Calculated properties

GdMoC2 in Pnma was studied in r2SCAN, where its magnitude of C<sub>Q</sub>(Mo) equals 3.30 MHz and its maximum molybdenum nuclear quadrupole resonance (NQR) frequency equals 0.891 MHz.

Within r²SCAN+U, CrCa<sub>2</sub>SrF<sub>8</sub> in Pmmm, orthorhombic is found to have a magnitude of C<sub>Q</sub>(Ca) of 2.46 MHz, a maximum calcium nuclear quadrupole resonance (NQR) frequency of 0.494 MHz, an EFG V<sub>zz</sub> (Cr) of -11.4 ×10²¹ V/m², a η of the EFG at Cr of 0.14, a magnitude of C<sub>Q</sub>(Cr) of 41.3 MHz and a maximum chromium nuclear quadrupole resonance (NQR) frequency of 20.7 MHz.

Within r²SCAN+U, NaCaCeCl6 in P-31c is found to have a magnitude of C<sub>Q</sub>(Ca) of 0.635 MHz, a maximum calcium nuclear quadrupole resonance (NQR) frequency of 0.136 MHz, an EFG V<sub>zz</sub> (Cl) of -4.06 ×10²¹ V/m², a η of the EFG at Cl of 0.31, a magnitude of C<sub>Q</sub>(Cl) of 8.03 MHz and a maximum chlorine nuclear quadrupole resonance (NQR) frequency of 4.08 MHz.

ZnNiSrGe<sub>2</sub> in I-4m2, tetragonal was studied in r2SCAN, where its magnitude of C<sub>Q</sub>(Ni) equals 4.17 MHz, its maximum nickel nuclear quadrupole resonance (NQR) frequency equals 2.09 MHz, its EFG V<sub>zz</sub> (Zn) equals -0.41 ×10²¹ V/m², its η of the EFG at Zn equals 0.00, its magnitude of C<sub>Q</sub>(Zn) equals 1.21 MHz and its maximum zinc nuclear quadrupole resonance (NQR) frequency equals 0.362 MHz.

Within r2SCAN, La<sub>3</sub>LiSiS<sub>7</sub> in P6<sub>3</sub>, hexagonal is found to have a magnitude of C<sub>Q</sub>(La) of 43.7 MHz, a maximum lanthanum nuclear quadrupole resonance (NQR) frequency of 8.42 MHz, an EFG V<sub>zz</sub> (Si) of -0.96 ×10²¹ V/m² and a η of the EFG at Si of 0.00.

Within r2SCAN, Sc2ZrN3 in P-3m1 is found to have a magnitude of C<sub>Q</sub>(Zr) of 3.24 MHz and a maximum zirconium nuclear quadrupole resonance (NQR) frequency of 0.973 MHz.

CdMgBaAs<sub>2</sub> in P3m1, trigonal was studied in r²SCAN+rVV10, where its magnitude of C<sub>Q</sub>(Mg) equals 0.255 MHz, its maximum magnesium nuclear quadrupole resonance (NQR) frequency equals 0.077 MHz, its EFG V<sub>zz</sub> (Cd) equals 0.49 ×10²¹ V/m² and its η of the EFG at Cd equals 0.00.

GaMn<sub>2</sub>Ti<sub>5</sub> in I4/mmm, tetragonal was studied in r2SCAN, where its magnitude of C<sub>Q</sub>(Ga) equals 16.9 MHz and its maximum gallium nuclear quadrupole resonance (NQR) frequency equals 8.44 MHz.